First-principles data

Formula; Case; Method; Remark; Result
SiH2CH3 adsorbed on Si-terminated TaSi2(10-12) precovered with 7.9 CH3 per nm²; 1.53 nm² cell; rev-vdW-DF2; "the surface itself rearranges; the layer rearranges into a higher form than its reference, and a lower one may exist; an adsorbed state may be short-lived; the layer has a lower arrangement that the search missed"; "net charge of the adsorbed species by Bader analysis -0.22 e; work-function difference between the surface with and without the adsorbate -0.11 eV; highest harmonic vibrational frequency of the adsorbate 3064 cm⁻¹"
adsorbed SiH₂Cl on tetragonal WSi₂(112) (Si termination, 14.5 F/nm² preadsorbed); in-plane cell area 1.24 nm²; rev-vdW-DF2; "the surface itself rearranges; the layer rearranges into a lower form than its reference; the layer has a lower arrangement that the search missed; may include a further rebuilding of the surface"; "net charge of the adsorbed species by Bader analysis 0.25 e; work-function difference between the surface with and without the adsorbate -0.12 eV; highest harmonic vibrational frequency of the adsorbate 2224 cm⁻¹"
H/Al₃Sc(111) (Al/Sc termination, I precoverage 6.0 nm⁻²); in-plane cell area 1.16 nm²; rev-vdW-DF2; -; "net charge of the adsorbed species by Bader analysis -0.84 e; work-function difference between the surface with and without the adsorbate 0.01 eV; highest harmonic vibrational frequency of the adsorbate 1177 cm⁻¹"
hexafluorobutadiene adsorbed on Ge(100)-(2×1), with one OH and one H on each dimer, and every OH on the same side of the row; coverage 0.78 per nm², intact; r2SCAN+rVV10; at best metastable, as a reacted form is lower in r2SCAN+rVV10; "net charge of the adsorbed species by Bader partitioning -0.03 e; ΔE_vac on adsorption -0.02 eV"
CO adsorbed on bare tetragonal W2N(001), of the β-Mo2N type; coverage 0.68 per nm², intact; r2SCAN+rVV10; the surface is metastable, as it has a lower form; "net charge of the adsorbed species by Bader partitioning -0.43 e; ΔΦ_ads 0.20 eV"
SiMe3(NMe2) adsorbed on bare 4H-SiC(11-20); not dissociated, surface concentration 0.93E14 cm-2; r2SCAN+rVV10; at best metastable, as a reacted form is lower in r2SCAN+rVV10; "net charge of the adsorbed species by Bader partitioning -0.04 e; ΔE_vac on adsorption -1.48 eV"
atomic H coadsorbed with 3.7 preadsorbed Si atoms per nm² on Rh(211); in-plane cell area 1.07 nm²; rev-vdW-DF2; -; "net charge of the adsorbed species by Bader analysis -0.16 e; work-function difference between the surface with and without the adsorbate 0.00 eV; highest harmonic vibrational frequency of the adsorbate 1108 cm⁻¹"
acetylacetone (enol) adsorbed on fluorinated α-Al2O3(1-102), with 8.2 terminal F and 8.2 bridging F per nm²; not dissociated, surface concentration 0.82E14 cm-2; r2SCAN+rVV10; "the surface is metastable, as it has a lower form; a bond of the surface opens"; "net charge of the adsorbed species by Bader partitioning 0.06 e; ΔE_vac on adsorption -2.88 eV"
OH adsorption on Si(100)-2×1 with a single Br on each atom of every dimer; not dissociated, surface concentration 0.85E14 cm-2; r2SCAN+rVV10; a bond of the surface opens; "net charge of the adsorbed species by Bader partitioning -0.86 e; ΔE_vac on adsorption -0.16 eV; absolute value of the Hirshfeld magnetic moment on the adsorbate 0.00 μB"
NF3 adsorbed on bare Cu(100); coverage 0.99 per nm², intact; r2SCAN+rVV10; at best metastable, as a reacted form is lower in r2SCAN+rVV10; "net charge of the adsorbed species by Bader partitioning -0.05 e; ΔΦ_ads -0.21 eV"
Ta(NtBu)(NEt2)3 adsorbed on bare β-Ga2O3(010); not dissociated, surface concentration 0.49E14 cm-2; r2SCAN+rVV10; the surface is metastable, as it has a lower form; "net charge of the adsorbed species by Bader partitioning 0.38 e; ΔE_vac on adsorption -1.39 eV"
F adatom on Ir(211) precovered with 12.8 F atoms per nm²; in-plane cell area 1.09 nm²; rev-vdW-DF2; -; "net charge of the adsorbed species by Bader analysis -0.46 e; work-function difference between the surface with and without the adsorbate 0.70 eV; highest harmonic vibrational frequency of the adsorbate 561 cm⁻¹"
atomic H adsorbed on Ru(10-15) precovered with 1.2 cymene per nm²; 1.69 nm² cell, cymene: p-cymene; rev-vdW-DF2; -; "net charge of the adsorbed species by Bader analysis -0.29 e; work-function difference between the surface with and without the adsorbate -0.06 eV; highest harmonic vibrational frequency of the adsorbate 1130 cm⁻¹"
NiCl adsorbed on Al/Ni-terminated NiAl(110) precovered with 7.5 Cl per nm²; 0.94 nm² cell; rev-vdW-DF2; -; "net charge of the adsorbed species by Bader analysis -1.02 e; work-function difference between the surface with and without the adsorbate 0.76 eV; highest harmonic vibrational frequency of the adsorbate 423 cm⁻¹"
iodine atom adsorbed on Ni/Si-terminated NiSi (111) with Ni precoverage of 7.8 per nm²; in-plane cell area 1.16 nm²; rev-vdW-DF2; -; "net charge of the adsorbed species by Bader analysis -0.28 e; work-function difference between the surface with and without the adsorbate 0.16 eV; highest harmonic vibrational frequency of the adsorbate 130 cm⁻¹"
SiH3CH3 adsorbed on Ru/Si-terminated CsCl-type RuSi(110) precovered with 14.4 Si per nm²; 0.97 nm² cell; rev-vdW-DF2; -; "net charge of the adsorbed species by Bader analysis -0.03 e; work-function difference between the surface with and without the adsorbate -0.01 eV; highest harmonic vibrational frequency of the adsorbate 3021 cm⁻¹"